Calculated properties

Calculations on iridium diffusing by the vacancy mechanism in Ag [No. 225] (on the Ag sublattice, in a pair with one Ag vacancy) with r2SCAN yield a Bader charge on Ir at the saddle point of -0.40 e, a m_Ir at the TS of 0 μ_B, a defect relaxation volume in the saddle-point configuration of -6.7 Å^3 and a minimum Ir-Ag distance at the transition state of 2.66 angstrom. With ωB97X-D3(BJ), we obtain for the gas-phase ligand-exchange reaction RhCl3 + SiH2I2 → RhCl2I + SiH2ClI a length of the newly formed Rh–I bond in the first product of 2.46 angstrom, a MBO(Rh–I) for the new bond in the first product of 1.20, a charge on Rh in the first product from Hirshfeld population analysis of 0.39 e, a newly formed Si–Cl bond distance in product 2 of 2.04 angstrom, a BO_Mayer(Si–Cl) of the new bond in product 2 of 1.18 and a Hirshfeld partial charge q(Si) in the second product of 0.30 e. Calculations on S on O's site next to W on Hf's site in monoclinic HfO2 [P21/c] (charge +1, spin 1/2, on the O site with 4 Hf at a mean 2.20 Å, about C1 symmetry, nucleus: Hf with 7 O at 2.03 to 2.24 Å, 3.23 Å from the atom with the most spin) with HSE06 (remark: hardly checked against measurements for such a metal; the isotropic part lacks core polarization) yield an isotropic hyperfine coupling constant of ¹⁷⁷Hf of 9.84 MHz and a ¹⁷⁷Hf anisotropic hyperfine parameter b (A∥ = a + 2b) of 0.51 MHz. Calculations on the surface reaction Rh(CH2CHCH2)* + O* ⟶ Rh(CH2CHCH)* + OH* on the Rh(100) slab with optB88-vdW//rev-vdW-DF2 (remark: this method puts whole depositions too far uphill) yield a reaction energy with each species adsorbed separately of -0.11 eV. Calculations on an O vacancy with added NH near the interface of amorphous Al2O3 on single-layer MoS2 (at a depth of 1.5 Å in amorphous Al2O3 from interface 1) with HSE06+D3(BJ) (remark: one site in one model) yield a net spin moment, q = +1 of 1 μ_B and a largest local magnetic moment by Hirshfeld analysis, on N, charge state +1 of 0.78 μ_B. Calculations on an O atom (neighbours Ga at 1.93 Å (which has 5 O), Ga at 1.96 Å (4 O), In at 2.10 Å (6 O), In at 2.28 Å (6 O); 3.58 Å from the defect) at an O vacancy (charge +2; the missing O was bonded to 3 Ga; nearest metals Ga at 1.6 Å, Ga at 2.4 Å, Ga at 3.1 Å, In at 3.3 Å and Ga at 3.6 Å) in amorphous In-Ga oxide (In:Ga = 1:5) with r2SCAN (remark: not checked against measurements; a learned potential made the glass; includes a lasting rearrangement of the glass; without the cell's charged background, about 0.2 eV higher per unit of positive charge; with the core hole its sign may differ) yield an initial-state O 1s binding energy relative to the average for oxygen in the defect-free film of 0.39 eV and a change in the atom's initial-state O 1s binding energy on introducing the defect of 0.59 eV. Calculations on Rh(CH2CHCH2)(CO)2 adsorbed on Si-terminated MnP-type RhSi(011) (axes b < a < c) precovered with 3.8 CH2CHCH2 per nm² (in-plane cell area 1.58 nm²) with rev-vdW-DF2 (remark: the layer has a lower arrangement that the search missed) yield a C-O bond length of the adsorbed species of 1.19 angstrom. With LAK on r²SCAN geometries, we obtain for an O atom (bonded to 2 In and 1 Ga at 1.84 to 2.21 Å) in In-Ga-O in the amorphous phase (In:Ga at. ratio 2:1) (pristine, quenched model 5) (remark: such values missed their lab check; a learned potential made the glass) a ¹⁷O quadrupole coupling constant (C_Q) of 5.07 MHz. Calculations on a C atom (in C6H5CoO; bonded to H, 2 C and Co; one of 5 alike) of the adsorbed product of the step CoCp(CO)2 → Co(C5H5)(CO)* + CO* on clean (111) surface of platinum (surface concentration Γ = 0.94 nm⁻²) with RPBE ΔSCF on r²SCAN+rVV10 geometries (remark: its lab check passed, but had no case like this; not fully relaxed in its magnetic state; the product may have lower forms) yield a C 1s binding energy (referenced to the Fermi level, calibrated to one measured line) of 284.08 eV. With ωB97M-V/SMD//B3LYP-D4, we obtain for hydrolytic cleavage of the germanium–silicon bond of the SiGe model compound Ge(SiH3)(OH)2-SiH3 by H2O in an aqueous medium (direct mechanism in pure water, no adduct, 2 extra explicit H2O) (remark: this method missed its lab check) a Gibbs energy change ΔG for forming the prereaction complex from the separated reactants at 25 °C of 16.7 kJ/mol, a Gibbs free energy change from the isolated reactants to the first transition state, where the germanium–oxygen bond forms and the germanium–silicon bond breaks, at 25 °C of 163.8 kJ/mol, a Gibbs free energy of the intermediate (bond cleaved, new group on the central atom) relative to the separated reactants at 25 °C of 158.4 kJ/mol and a product-complex free energy at 25 °C, referenced to the free reactants of -12.1 kJ/mol. With HSE06, we obtain for N_O-H complex near the a-Al2O3/a-InGa3Zn2O8 interface (at a depth of 0.2 Å in amorphous InGa3Zn2O8 from interface 1) (remark: one site in one model; the passivant doesn't stay bonded at the defect) a net spin moment, q = +5 of 1 μ_B and a largest local magnetic moment by Hirshfeld analysis, on N, charge state +5 of 0.46 μ_B. With r²SCAN+rVV10, we obtain for the reaction O-Zr(NEtMe)2(OH)* + H2O → O-Zr(NEtMe)(OH)2* + HNEtMe (co-reactant's ligand exchange; following O-H* + Zr(NEtMe)4 → O-Zr(NEtMe)3* + HNEtMe and then O-Zr(NEtMe)3* + H2O → O-Zr(NEtMe)2(OH)* + HNEtMe; the grafted Zr is bonded to one O and one OH of the surface) on α-cristobalite SiO2(101) with 4.9 single silanols per nm² (1.63 nm² cell) a TS imaginary frequency (lower bound) of 574 cm-1.